Computed values

HfGeSi4N8 (P1); DFT (PBE) (remark: doubtful: it includes the strain energy of another functional's geometry); formation energy referenced to the Cc phases of GeSi2N4 and HfSi2N4: 64.32 meV/atom